Task: estimate the r²SCAN with semicore states result for an In atom (bonded to 6 O at 2.04 to 2.41 Å) in amorphous In2O3 (defect-free, quenched sample 5) (remark: such values missed their lab check, which had only other elements; a learned potential made the glass).
Answer: ¹¹⁵In C_Q -278 MHz

Q: What does r²SCAN give for an In atom (with a share of the trapped electrons; neighbours O at 2.18, 2.22, 2.24 and 2.34 Å; nearest metal In at 2.88 Å; 2.0 Å from the defect) at an O vacancy holding one H (charge -1; as H on metal; the missing O was bonded to 3 In and 1 Zn; nearest metals Zn at 1.7 Å, In at 1.9 Å, In at 2.0 Å, In at 2.4 Å and Ga at 3.7 Å) in amorphous In-Ga-Zn oxide (In:Ga:Zn = 2:1:1) (remark: such values missed their lab check, which had only other elements; a learned potential made the glass; it may ionize in a larger cell; metals trap two of the electrons, and in HSE06 such forms are almost never as stable as charge +1)?
A: The ¹¹⁵In C_Q is -185 MHz and the electric field gradient asymmetry parameter is 0.45.

Q: What does LAK on r²SCAN geometries give for an In atom (bonded to 6 O at 2.03 to 2.30 Å) in indium gallium oxide (amorphous, 1 In per 1 Ga) (no defects, quench #6) (remark: such values missed their lab check, which had only other elements; a learned potential made the glass)?
A: The ¹¹⁵In C_Q is -240 MHz.

Q: What does LAK on r²SCAN geometries give for an In atom (bonded to 6 O; 3.62 Å from the defect) (the lower in coupling of 2 such) at an O vacancy (charge 0; the missing O was bonded to 2 In and 1 Ga; nearest metals In at 1.7 Å, In at 1.9 Å, Ga at 2.6 Å, Ga at 3.1 Å and Ga at 3.4 Å) in amorphous oxide with a metal composition of In:Ga:Zn = 3:2:1 (remark: such values missed their lab check, which had only other elements; a learned potential made the glass)?
A: The ¹¹⁵In C_Q is -321 MHz.

Task: estimate the LAK on r²SCAN geometries result for an In atom (bonded to 5 O; 3.18 Å from the defect) at an O vacancy holding two H (charge 0; as two H on metals; the missing O was bonded to 2 In and 2 Zn; nearest metals Zn at 1.9 Å, In at 2.4 Å, Zn at 2.6 Å, In at 2.8 Å and Zn at 3.0 Å) in amorphous In-Zn oxide (In:Zn = 1:2) (remark: such values missed their lab check, which had only other elements; a learned potential made the glass).
Answer: ¹¹⁵In C_Q 272 MHz

Task: estimate the r²SCAN result for an In atom (bonded to 6 O; 3.69 Å from the defect) at interstitial H (charge -1; as a hydroxyl; nearest metals In at 2.4 Å, In at 2.7 Å, In at 2.7 Å, In at 3.0 Å and Ga at 3.2 Å) in amorphous In-Ga-Zn oxide (In:Ga:Zn = 3:1:1) (remark: such values missed their lab check, which had only other elements; a learned potential made the glass; the structure isn't a minimum in HSE06; it may ionize in a larger cell; metals trap two of the electrons, and in HSE06 such forms are almost never as stable as charge +1).
Answer: ¹¹⁵In C_Q 280 MHz and electric field gradient asymmetry parameter 0.55

Task: estimate the HSE06 on r²SCAN geometries result for an In atom (bonded to 5 O; to 6 O without the defect; 2.79 Å from the defect) at an O vacancy with one H 2.1 Å away (charge -1; as H on metal; the missing O was bonded to 3 In and 1 Zn; the metals nearest to the vacant site are In at 1.6 Å, In at 1.8 Å, Zn at 2.4 Å, In at 2.8 Å and In at 3.5 Å) in amorphous oxide with a metal composition of In:Ga:Zn = 10:1:1 (remark: such values missed their lab check, which had only other elements; a learned potential made the glass; it may ionize in a larger cell; metals trap two of the electrons, and in HSE06 such forms are almost never as stable as charge +1).
Answer: ¹¹⁵In C_Q -325 MHz

Q: What does HSE06 on r²SCAN geometries give for an In atom (bonded to 4 O and 1 H; to 5 O without the defect; 2.00 Å from the defect) at an O vacancy holding one H (charge +1; as H on metal; the missing O was bonded to 3 In and 1 Zn; nearest metals Zn at 2.0 Å, In at 2.3 Å, In at 2.4 Å, In at 2.8 Å and In at 2.8 Å) in amorphous oxide with a metal composition of In:Ga:Zn = 5:1:6 (remark: such values missed their lab check, which had only other elements; a learned potential made the glass; the sign means little, as η is near 1)?
A: The ¹¹⁵In C_Q is 159 MHz.

Q: What does HSE06 on r²SCAN geometries give for an In atom (bonded to 6 O; 3.72 Å from the defect) at an O vacancy (charge +2; the missing O was bonded to 3 Ga; nearest metals Ga at 1.6 Å, Ga at 2.0 Å, Ga at 2.1 Å, In at 2.9 Å and Ga at 3.6 Å) in indium gallium oxide (amorphous, 1 In per 5 Ga) (remark: such values missed their lab check, which had only other elements; a learned potential made the glass)?
A: The ¹¹⁵In C_Q is -303 MHz.

Q: What does r²SCAN give for an In atom (bonded to 5 O; 3.57 Å from the defect) at an O vacancy (charge +2; the missing O was bonded to 1 In and 3 Zn; nearest metals Zn at 2.0 Å, Zn at 2.2 Å, Zn at 2.5 Å, In at 2.6 Å and In at 3.3 Å) in indium zinc oxide (amorphous, 1 In per 5 Zn) (remark: such values missed their lab check, which had only other elements; a learned potential made the glass)?
A: The ¹¹⁵In C_Q is -226 MHz and the electric field gradient asymmetry parameter is 0.39.

Task: estimate the r²SCAN with semicore states result for an In atom (bonded to 6 O at 2.12 to 2.30 Å) (the higher in coupling of 2 such) in indium zinc oxide (amorphous, 2 In per 1 Zn) (no defects, quench #8) (remark: such values missed their lab check, which had only other elements; a learned potential made the glass).
Answer: ¹¹⁵In C_Q 206 MHz

Q: What does LAK on r²SCAN geometries give for an In atom (bonded to 6 O; to 5 O without the defect; 3.85 Å from the defect) at an O vacancy with one H 4.0 Å away (charge -1; as H on metal; the missing O was bonded to 2 In and 2 Zn; the metals nearest to the vacant site are In at 1.3 Å, In at 1.7 Å, In at 2.8 Å, Zn at 3.8 Å and Ga at 3.8 Å) in amorphous oxide with a metal composition of In:Ga:Zn = 3:1:2 (remark: such values missed their lab check, which had only other elements; a learned potential made the glass; metals trap two of the electrons, and in HSE06 such forms are almost never as stable as charge +1)?
A: The ¹¹⁵In C_Q is 183 MHz.

Q: What does r²SCAN give for an In atom (bonded to 6 O; 3.77 Å from the defect) at interstitial H (charge +1; as a hydroxyl; nearest metals Zn at 2.5 Å, In at 2.7 Å, Zn at 2.7 Å, In at 2.8 Å and Ga at 3.1 Å) in amorphous oxide with a metal composition of In:Ga:Zn = 2:3:1 (remark: such values missed their lab check, which had only other elements; a learned potential made the glass; includes a lasting rearrangement of the glass)?
A: The ¹¹⁵In C_Q is -243 MHz and the electric field gradient asymmetry parameter is 0.83.

Task: estimate the r²SCAN result for an In atom (bonded to 5 O; 3.85 Å from the defect) at interstitial H (charge -1; as H on metal; nearest metals In at 1.7 Å, In at 1.8 Å, In at 2.7 Å, Zn at 3.4 Å and Zn at 3.6 Å) in indium zinc oxide (amorphous, 5 In per 1 Zn) (remark: such values missed their lab check, which had only other elements; a learned potential made the glass; usually not the lowest form at this charge).
Answer: ¹¹⁵In C_Q -181 MHz and electric field gradient asymmetry parameter 0.37

Q: What does LAK on r²SCAN geometries give for an In atom (bonded to 6 O at 2.16 to 2.28 Å) in indium gallium oxide (amorphous, 3 In per 1 Ga) (no defects, quench #5) (remark: such values missed their lab check, which had only other elements; a learned potential made the glass)?
A: The ¹¹⁵In C_Q is 91 MHz.

Q: What does r²SCAN give for an In atom (neighbours O at 2.10, 2.11, 2.15, 2.27 and 2.41 Å; H at 1.90 Å; nearest metal In at 3.17 Å; 1.9 Å from the defect) at an O vacancy holding one H (charge -1; as H on metal; the missing O was bonded to 2 In and 2 Zn; nearest metals In at 2.2 Å, In at 2.3 Å, Zn at 2.4 Å, Ga at 2.9 Å and Zn at 3.0 Å) in amorphous oxide with a metal composition of In:Ga:Zn = 2:1:3 (remark: such values missed their lab check, which had only other elements; a learned potential made the glass; it may ionize in a larger cell; metals trap two of the electrons, and in HSE06 such forms are almost never as stable as charge +1; the sign means little, as η is near 1)?
A: The ¹¹⁵In C_Q is -150 MHz and the electric field gradient asymmetry parameter is 0.93.

Q: What does HSE06 on r²SCAN geometries give for an In atom (neighbours O at 2.09, 2.09, 2.28, 2.31 and 2.40 Å; H at 1.89 Å; nearest metal Ga at 2.99 Å; 1.89 Å from the defect) at interstitial H (charge -1; as H on metal; nearest metals In at 1.9 Å, In at 2.0 Å, In at 2.3 Å, Ga at 3.2 Å and In at 3.3 Å) in amorphous In-Ga oxide (In:Ga = 2:1) (remark: such values missed their lab check, which had only other elements; a learned potential made the glass; usually not the lowest form at this charge)?
A: The ¹¹⁵In C_Q is 199 MHz and the electric field gradient asymmetry parameter is 0.08.

Q: What does HSE06 on r²SCAN geometries give for an In atom (bonded to 6 O; to 5 O without the defect; 2.84 Å from the defect) at interstitial H (charge -1; as a hydroxyl; nearest metals Ga at 2.3 Å, In at 2.5 Å, In at 2.5 Å, In at 2.8 Å and Ga at 3.1 Å) in indium gallium oxide (amorphous, 1 In per 2 Ga) (remark: such values missed their lab check, which had only other elements; a learned potential made the glass; metals trap two of the electrons, and in HSE06 such forms are almost never as stable as charge +1; includes a lasting rearrangement of the glass)?
A: The ¹¹⁵In C_Q is 73 MHz.

Task: estimate the LAK on r²SCAN geometries result for an In atom (bonded to 5 O at 2.07 to 2.44 Å) in amorphous In-Ga-Zn oxide (In:Ga:Zn = 4:1:1) (defect-free, quenched sample 6) (remark: such values missed their lab check, which had only other elements; a learned potential made the glass).
Answer: ¹¹⁵In C_Q 176 MHz

Q: What does r²SCAN give for an In atom (with a share of the trapped electrons; neighbours O at 2.10, 2.17, 2.21 and 2.33 Å; H at 1.93 Å; nearest metal In at 2.98 Å; 1.68 Å from the defect) at an O vacancy holding one H (charge -1; as H on metal; the missing O was bonded to 3 In; nearest metals In at 1.7 Å, In at 1.8 Å, In at 2.2 Å, Zn at 3.1 Å and In at 3.2 Å) in amorphous form of InGaZnO₄ (remark: such values missed their lab check, which had only other elements; a learned potential made the glass; it may ionize in a larger cell; metals trap two of the electrons, and in HSE06 such forms are almost never as stable as charge +1; the sign means little, as η is near 1)?
A: The ¹¹⁵In C_Q is 218 MHz and the electric field gradient asymmetry parameter is 0.85.

Task: estimate the HSE06 on r²SCAN geometries result for an In atom (bonded to 6 O; 3.62 Å from the defect) at interstitial H (charge -1; as a hydroxyl; nearest metals Zn at 2.5 Å, Zn at 2.6 Å, Zn at 2.6 Å, Zn at 2.6 Å and In at 2.7 Å) in amorphous oxide with a metal composition of In:Ga:Zn = 1:1:2 (remark: such values missed their lab check, which had only other elements; a learned potential made the glass; it may ionize in a larger cell; metals trap two of the electrons, and in HSE06 such forms are almost never as stable as charge +1; includes a lasting rearrangement of the glass).
Answer: ¹¹⁵In C_Q 133 MHz

Q: What does r²SCAN give for an In atom (bonded to 6 O; 3.06 Å from the defect) at interstitial H (charge -1; as a hydroxyl; nearest metals Zn at 2.5 Å, In at 2.8 Å, In at 3.0 Å, In at 3.1 Å and Zn at 3.2 Å) in amorphous oxide with a metal composition of In:Ga:Zn = 2:1:2 (remark: such values missed their lab check, which had only other elements; a learned potential made the glass; metals trap two of the electrons, and in HSE06 such forms are almost never as stable as charge +1)?
A: The ¹¹⁵In C_Q is 194 MHz and the electric field gradient asymmetry parameter is 0.70.

Task: estimate the HSE06 on r²SCAN geometries result for an In atom (bonded to 4 O; 3.49 Å from the defect) at interstitial H (charge -1; as H on metal; nearest metals Zn at 1.7 Å, Zn at 1.7 Å, Zn at 2.1 Å, In at 3.4 Å and Zn at 3.5 Å) in indium zinc oxide (amorphous, 1 In per 1 Zn) (remark: such values missed their lab check, which had only other elements; a learned potential made the glass; usually not the lowest form at this charge; includes a lasting rearrangement of the glass).
Answer: ¹¹⁵In C_Q 420 MHz

Q: What does r²SCAN with semicore states give for an In atom (bonded to 5 O at 1.99 to 2.55 Å) in amorphous oxide with a metal composition of In:Ga:Zn = 1:4:1 (no defects, quench #3) (remark: such values missed their lab check, which had only other elements; a learned potential made the glass)?
A: The ¹¹⁵In C_Q is -380 MHz.